Simulation summary

We ran r2SCAN+rVV10 on the reaction Si-N + HF → Si-F + H-N of one molecule with one Si-N bond in Si₄₄N₆₂H₂₆ supercell representing amorphous SiN:H with 20 at% H (one bond chosen as representative, 1.76 Å long, coordination 4 N at the attacked Si and 3 Si at the leaving N, angles to the bond at that N 120° and 122°) (remark: the glass is a bond-switching model) and found that its zero-point correction to the energy of the molecule beside the bond before it reacts (relative to the free gas and the empty glass) is 0.06 eV.

When the gas-phase reaction Sc(Me-amd)Cp2 → ScCp2 + Me-amd (Me-amd: N,N'-dimethylacetamidinate) is calculated with a collision-limit estimate on ωB97M-V//PBE0-D3(BJ) with Lindemann falloff (remark: not checked against measurements; unsure, as CCSD(T) disagrees), the log10 of an upper bound on the rate constant in s⁻¹ (300 °C, in 100 Pa of N2) is -18.8.

We ran PBEsol ΔSCF on HSE06 geometries on an In atom (bonded to 6 O at 2.05 to 2.38 Å; 3.5 Å into the amorphous InGaZnO4 from the interface) in a stack of amorphous Al2O3 on amorphous InGaZnO4 (remark: atoms' shifts narrowly missed their lab check; one small model of the interface) and found that its core-level In 3d binding-energy shift (relative to the mean line inside the amorphous InGaZnO4) is -0.07 eV, its initial-state part of the In 3d shift (relative to the mean line inside the amorphous InGaZnO4) is -0.14 eV and its final-state (screening) part of the In 3d shift (relative to the mean line inside the amorphous InGaZnO4) is 0.07 eV.

When Ta at the (202̄1)[12̄10] symmetric tilt grain boundary in hcp Ru (segregant areal density 1.39 nm^-2) is calculated with r2SCAN meta-GGA (remark: this method missed its lab check), the segregation energy from its most stable site in bulk Ru (negative if bound) (most stable site) is -0.54 eV.

When an O vacancy near the interface of amorphous Al2O3 on amorphous InGa3Zn2O8 (5.1 Å into the amorphous Al2O3 from interface 2, total charge 0, reaction: the O vacancy + H2 → 2 H on its cations) is calculated with HISS (remark: one path at one site in one model; not checked against measurements), the energy of the transition state relative to the neutral site alone and H2 in the gas is 1.47 eV and the energy of the final state relative to the neutral site alone and H2 in the gas is -0.60 eV.

When the gas-phase reaction SnMe3(acac) → SnMe3 + acac (acac: acetylacetonato) is calculated with CCSD(T)//PBE0-D3(BJ) (remark: not checked against measurements), the bond dissociation enthalpy at 298 K is 318.6 kJ/mol.

We ran RPBE on r2SCAN geometries on migration of the aluminum interstitial in iridium oxide IrO₂ (P4₂/mnm, No. 136) (remark: not checked against measurements) and found that its migration barrier (along [001]) is 0.44 eV, its migration barrier (in all three dimensions) is 1.59 eV and its solution energy at the highest saddle (against bulk Al) is -0.39 eV.

When a surface Zr atom (bonded to 6 O, and to F of the adsorbate; 1.2 Å below the adsorbate-free surface's top heavy atom) beside reacted F2 (split into 2 × F (on Zr)) on pristine (1̄11) facet of m-ZrO₂ (θ = 0.75 nm⁻²) is calculated with HSE06 ΔSCF on r2SCAN+rVV10 geometries (remark: its lab check passed, but had no case like this; its calibration, in a metal, may not carry over; other products may be lower; less sure for a transition metal in a compound), the core-level Zr 3d5/2 binding energy (from the vacuum level of the adsorbate-free surface, calibrated to one measured line) is 187.17 eV.

We ran HSE06 ΔSCF on r2SCAN geometries on Al on Zn's site next to Na on Zn's site in wurtzite ZnO (P63mc) (charge 0, atom: O with 1 Al at 1.75 Å, 2 Zn at 1.98 to 1.99 Å and 1 Na at 2.23 Å, 1.7 Å from the defect) (remark: such values missed their lab check) and found that its core-level O 1s binding-energy shift (relative to the perfect crystal) is 0.14 eV.

When the reaction MoO2Cl2 → MoO2Cl* + Cl* at a full inhibitor layer of acetylacetone (enol) (bound by Hacac → C5H7O2* + ½ H2; 2.7 per nm²) on bare Cu(111) (1.48 nm² cell, gas at 10 Pa) is calculated with transition-state theory on r2SCAN+rVV10 (remark: not checked against measurements; from a constrained structure, not a true saddle; the inhibitors move aside, over an unknown barrier; the top may be a constrained point on the way into the layer; with estimated vibrations), the log10 of the reverse rate constant in s⁻¹ (400 °C) is 1.5.

When the gas-phase reaction Se(NHMe)2 → Se(NHMe) + NHMe is calculated with a collision-limit estimate on PBE0-D3(BJ) (remark: not checked against measurements), the log10 of an upper bound on the high-pressure rate constant in s⁻¹ (200 °C) is -2.4, the log10 of an upper bound on the high-pressure rate constant in s⁻¹ (300 °C) is 1.4 and the log10 of an upper bound on the high-pressure rate constant in s⁻¹ (400 °C) is 4.1.

We ran transition-state theory on ωB97M-V//r2SCAN+rVV10 on the reaction O-H* + Mo(cht)(CO)3 → O-Mo(CO)3(cht·H)* (Mo(cht)(CO)3 = tricarbonyl(cycloheptatriene)molybdenum) at a full inhibitor layer of acetic acid (bound by AcOH + OH* → C2H3O2* + H2O; 3.4 per nm²), less one molecule per cell, on amorphous SiO₂ film surface with an areal OH density of 4.1/nm² (1.45 nm² supercell, gas pressure 10 Pa) (remark: not checked against measurements; one patch of a glass that a learned potential made; the product can fall back, so it assumes a further step that takes 1 s; the slab has a lower form; with estimated vibrations) and found that its log10 of the net rate per site in s⁻¹, ignoring competing reactions (150 °C) is -10.0, its log10 of the net rate per site in s⁻¹, ignoring competing reactions (250 °C) is -10.2 and its log10 of the net rate per site in s⁻¹, ignoring competing reactions (350 °C) is -10.8.